Simulation summary

Task: estimate the r2SCAN+rVV10 result for amorphous Ge32Se25Te24S19 (remark: a learned potential made the glass).
Answer: mass density 4.29 g/cc

Task: estimate the r2SCAN+rVV10 result for amorphous Al56Si30La14 oxide (remark: a learned potential made the glass).
Answer: mass density 3.52 g/cc

Task: estimate the r²SCAN result for non-crystalline Cu56B22P22 (remark: a learned potential made the glass).
Answer: mass density 5.941 g/cc and ΔE_form 0.132 eV/atom

Task: estimate the a learned potential result for amorphous Si58Al23Sc19 oxide.
Answer: mass density 2.551 g/cc, number density of atoms 71.825 atoms/nm³ and average cation coordination 4.338

Q: What does r2SCAN+rVV10 give for amorphous Ge42As17Sb10Te31 (remark: a learned potential made the glass)?
A: The mass density is 5.45 g/cc.

Task: estimate the r2SCAN+rVV10 result for non-crystalline 65.8SiO2·18.4Y2O3·8.2K2O·7.6CaO (remark: a learned potential made the glass).
Answer: mass density 3.272 g/cc, modulus of elasticity in tension 69.995 GPa, average cation CN 5.306, bond length averaged over all bonds 2.170 Å and ΔE_form -3.237 eV/atom

Task: estimate the r2SCAN+rVV10 result for non-crystalline 70Al2O3·30La2O3 (remark: a learned potential made the glass).
Answer: mass density 4.305 g/cc, modulus of elasticity in tension 105.812 GPa, average cation CN 5.133, bond length averaged over all bonds 2.084 Å and ΔE_form -3.399 eV/atom

Task: estimate the r2SCAN+rVV10 result for amorphous Hf41Si32Al27 oxide (remark: a learned potential made the glass).
Answer: mass density 5.42 g/cc

Q: What does r2SCAN+rVV10 give for non-crystalline 63.9La2O3·36.1ZrO2 (remark: a learned potential made the glass)?
A: The mass density is 6.050 g/cc, the modulus of elasticity in tension is 83.759 GPa, the average cation CN is 6.442, the bond length averaged over all bonds is 2.394 Å and the ΔE_form is -3.687 eV/atom.

Q: What does r2SCAN+rVV10 give for amorphous Ge50Ta50 oxide (remark: a learned potential made the glass)?
A: The mass density is 5.813 g/cc, the modulus of elasticity in tension is 75.646 GPa, the average cation CN is 4.859, the bond length averaged over all bonds is 1.867 Å and the ΔE_form is -2.409 eV/atom.

Task: estimate the r2SCAN+rVV10 result for non-crystalline 27.2Al2O3·20.8La2O3·40HfO2·12Lu2O3 (remark: a learned potential made the glass).
Answer: mass density 6.726 g/cc, modulus of elasticity in tension 116.482 GPa, average cation CN 5.815, bond length averaged over all bonds 2.176 Å and ΔE_form -3.591 eV/atom

Q: What does r2SCAN+rVV10 give for non-crystalline 65.9SiO2·15.6P2O5·18.5TiO2 (remark: a learned potential made the glass)?
A: The mass density is 2.404 g/cc, the modulus of elasticity in tension is 60.012 GPa, the average cation CN is 4.176, the bond length averaged over all bonds is 1.646 Å and the ΔE_form is -2.814 eV/atom.

Q: What does a learned potential give for amorphous La51Si41Mg8 oxide?
A: The mass density is 4.724 g/cc, the number density of atoms is 68.364 atoms/nm³ and the average cation coordination is 5.782.

Task: estimate the r2SCAN+rVV10 result for non-crystalline 62ZrO2·38TiO2 (remark: a learned potential made the glass).
Answer: mass density 4.98 g/cc

Task: estimate the r2SCAN+rVV10 result for non-crystalline 50SiO2·50TiO2 (remark: a learned potential made the glass).
Answer: mass density 2.841 g/cc, modulus of elasticity in tension 71.343 GPa, average cation CN 4.451, bond length averaged over all bonds 1.748 Å and ΔE_form -3.093 eV/atom

Q: What does r²SCAN give for a-Zr57Fe27Hf16 (remark: a learned potential made the glass)?
A: The mass density is 8.018 g/cc, the average coordination number Z is 12.327, the bond length averaged over all bonds is 3.045 Å and the ΔE_form is 0.102 eV/atom.

Q: What does r2SCAN+rVV10 give for non-crystalline Al0.54Hf0.46O0.794N0.624 (remark: a learned potential made the glass)?
A: The mass density is 6.84 g/cc.

Task: estimate the r2SCAN+rVV10 result for amorphous Sn71Hf29 oxide (remark: a learned potential made the glass).
Answer: mass density 7.34 g/cc

Task: estimate the r2SCAN+rVV10 result for amorphous Ta64Zr20Ti16 oxide (remark: a learned potential made the glass).
Answer: mass density 6.84 g/cc

Task: estimate the r2SCAN+rVV10 result for non-crystalline Hf0.91Si0.09O1.405N0.396 (remark: a learned potential made the glass).
Answer: mass density 9.12 g/cc

Q: What does r2SCAN+rVV10 give for amorphous Ge45Sb25Se30 (remark: a learned potential made the glass)?
A: The mass density is 5.313 g/cc, the modulus of elasticity in tension is 39.185 GPa, the average coordination number Z is 3.220, the bond length averaged over all bonds is 2.585 Å and the ΔE_form is 0.004 eV/atom.

Q: What does r2SCAN+rVV10 give for amorphous Ta58Bi25Zn9Ti8 oxide (remark: a learned potential made the glass)?
A: The mass density is 7.59 g/cc.

Task: estimate the r2SCAN+rVV10 result for non-crystalline Ge14As17Te12Se57 (remark: a learned potential made the glass).
Answer: mass density 4.53 g/cc

Q: What does r2SCAN+rVV10 give for non-crystalline (In2O3)0.398(ZnO)0.438(Ga2O3)0.164 (remark: a learned potential made the glass)?
A: The mass density is 6.326 g/cc, the modulus of elasticity in tension is 112.046 GPa, the average cation CN is 5.059, the bond length averaged over all bonds is 2.069 Å and the ΔE_form is -1.776 eV/atom.